Within r²SCAN+rVV10, 4H-SiC(0001), with one H on each top Si atom, after adsorbing 6.1 HF per nm² (0.98 nm² cell) (remark: a rebuilt layer, which a real surface needn't reach; from a provisional projection; on the hexagonally stacked one of this polytype's two terraces) is found to have a mean H-C ICOHP (added H bonded to 1 C) of -9.04 eV and a mean H-C bond order ICOBI (added H bonded to 1 C) of 0.89.